Simulation summary

| Compound | Space group | Case | Functional | Remark | Result |
|---|---|---|---|---|---|
| W | Im-3m | randomly placed V atoms on W sites, 25.0 per 100 lattice sites, atoms at rest, averaged over directions | r2SCAN + Kubo-Greenwood on PBEsol geometries | the extrapolation to zero broadening is over 20% unsure; spin-orbit coupling, which is left out, would probably raise it | residual resistivity ρ_0 4.2 uOhm cm; ρ_res/c (c = defect concentration) 0.17 μΩ cm per % of sites |
| tantalum metal | Im-3m | randomly placed Ga atoms on Ta sites, 3.0 per 100 lattice sites, atoms at rest, averaged over directions | PBEsol + Kubo-Greenwood | - | residual resistivity ρ_0 16.4 uOhm cm; ρ_res/c (c = defect concentration) 5.5 μΩ cm per % of sites |
| amorphous Ta54Si36N10 | - | melt-quenched, atoms at rest | PBEsol + Kubo-Greenwood | the same calculation in r2SCAN missed its lab check on glasses; quenched so fast that a real film may be bonded otherwise; a learned potential made the glass | residual resistivity 180 uOhm cm |
| Rh | Fm-3m | randomly placed Cu atoms on Rh sites, 12.0 per 100 lattice sites, atoms at rest, averaged over directions | LDA + Kubo-Greenwood on PBEsol geometries | - | residual resistivity ρ_0 27.7 uOhm cm; ρ_res/c (c = defect concentration) 2.3 μΩ cm per % of sites |
| zirconium mononitride | Fm-3m | randomly placed W atoms on Zr sites, 2.9 per 100 lattice sites, or 6% of the Zr sites, atoms at rest, averaged over directions | r2SCAN + Kubo-Greenwood on PBEsol geometries | - | residual resistivity ρ_0 20.3 uOhm cm; ρ_res/c (c = defect concentration) 7.0 μΩ cm per % of sites |
| NiSi | Pnma | randomly placed Ga atoms on Si sites, 3.1 per 100 lattice sites, or 6% of the Si sites, atoms at rest, averaged over directions | r2SCAN + Kubo-Greenwood on PBEsol geometries | the extrapolation to zero broadening is over 20% unsure; may be somewhat high, as the method gives the perfect crystal a resistivity too | residual resistivity ρ_0 4.3 uOhm cm; ρ_res/c (c = defect concentration) 1.4 μΩ cm per % of sites |
| a-Ti54Si36O10 | - | melt-quenched, atoms at rest | PBEsol + Kubo-Greenwood | the same calculation in r2SCAN missed its lab check on glasses; a learned potential made the glass | residual resistivity 206 uOhm cm |
| trinickel aluminide | Pm-3m | randomly placed Ni vacancies, 5.8 per 100 lattice sites, or 8% of the Ni sites, begun with parallel moments, atoms at rest, averaged over directions, two spin channels in parallel | r2SCAN + Kubo-Greenwood on PBEsol geometries | the extrapolation to zero broadening is over 20% unsure; spin mixing could raise it; spin-orbit coupling, which is left out, would probably raise it; any ferromagnetism of this host is weak, and may not be real; this functional tends to overestimate metals' moments | residual resistivity ρ_0 38.7 uOhm cm; ρ_res/c (c = defect concentration) 6.7 μΩ cm per % of sites |
| a-Ti72Al18N10 | - | melt-quenched, atoms at rest | LDA + Kubo-Greenwood on PBEsol geometries | the same calculation in r2SCAN missed its lab check on glasses; one sample is partly crystalline; a learned potential made the glass | residual resistivity 179 uOhm cm |
| a-Mo60Si15O25 | - | melt-quenched, atoms at rest | PBEsol + Kubo-Greenwood | the same calculation in r2SCAN missed its lab check on glasses; a learned potential made the glass | residual resistivity 225 uOhm cm |
| WC | P-6m2 | randomly placed Ta atoms on W sites, 11.8 per 100 lattice sites, or 24% of the W sites, atoms at rest, averaged over directions | r2SCAN + Kubo-Greenwood on PBEsol geometries | - | residual resistivity ρ_0 27.9 uOhm cm; ρ_res/c (c = defect concentration) 2.4 μΩ cm per % of sites |
| a-Ti45W30N25 | - | melt-quenched, atoms at rest | PBEsol + Kubo-Greenwood | the same calculation in r2SCAN missed its lab check on glasses; its elements have begun to separate, so it may depend on the cell's size; a learned potential made the glass | residual resistivity 173 uOhm cm |
| a-Ti30Al45N25 | - | melt-quenched, atoms at rest | PBEsol + Kubo-Greenwood | the same calculation in r2SCAN missed its lab check on glasses; its elements have begun to separate, so it may depend on the cell's size; a learned potential made the glass | residual resistivity 189 uOhm cm |
| titanium disilicide | Fddd | randomly placed Mg atoms on Ti sites, 6.2 per 100 lattice sites, or 19% of the Ti sites, atoms at rest, averaged over directions | LDA + Kubo-Greenwood on PBEsol geometries | - | residual resistivity ρ_0 106 uOhm cm; ρ_res/c (c = defect concentration) 17 μΩ cm per % of sites |
| nickel monoaluminide | Pm-3m | randomly placed Ru atoms on Ni sites, 6.1 per 100 lattice sites, or 12% of the Ni sites, atoms at rest, averaged over directions | PBEsol + Kubo-Greenwood | - | residual resistivity ρ_0 28.7 uOhm cm; ρ_res/c (c = defect concentration) 4.7 μΩ cm per % of sites |
| rhodium aluminide | Pm-3m | randomly placed Ni atoms on Rh sites, 2.8 per 100 lattice sites, or 6% of the Rh sites, atoms at rest, averaged over directions | r2SCAN + Kubo-Greenwood on PBEsol geometries | the extrapolation to zero broadening is over 20% unsure | residual resistivity ρ_0 13.5 uOhm cm; ρ_res/c (c = defect concentration) 4.8 μΩ cm per % of sites |